We ran SevenNet-l3i5 (machine-learned potential) on the hafnium tungsten nitride HfWN2 [P-6m2] and found that its lowest optical phonon at the zone centre (negative if imaginary) is 93.39 cm⁻¹.

When In2SeS [P-3m1] is calculated with PBE+D3(BJ)-ATM, the lowest optical phonon at the zone centre (negative if imaginary) is 18.59 cm⁻¹.